Calculated properties

Formula  Space group  System  Theory  Result
InP  F-43m  interstitial Li at the P core of the perfect 60° dislocation, Burgers vector 1/2⟨110⟩, line along ⟨110⟩, glide plane (111), core structure: glide set, with a 5/7 ring and a single period, one defect per 16.7 Å of line  r²SCAN  d_NN(Li), bulk, q = +1 2.54 angstrom; net charge on the lithium atom from Löwdin population analysis, for the bulk defect with total charge +1 0.75 e
ZnS (zinc(II) sulfide)  F-43m, No. 216  Li_Zn at the Zn core of the 30° Shockley partial dislocation, Burgers vector 1/6⟨112⟩, line along ⟨110⟩, glide plane (111), core structure: glide set, unreconstructed, one defect per 15.2 Å of line  r²SCAN  d_NN(Li), bulk, q = -1 2.36 angstrom; net charge on the lithium atom from Löwdin population analysis, for the bulk defect with total charge -1 0.61 e